Simulation summary

We ran r2SCAN, with a core hole on Nb2Cu3O8 [P-1] (element: O) and found that its mean O 1s binding energy with a core hole is 528.79 eV and its range of the O 1s binding energies over the sites is 0.42 eV.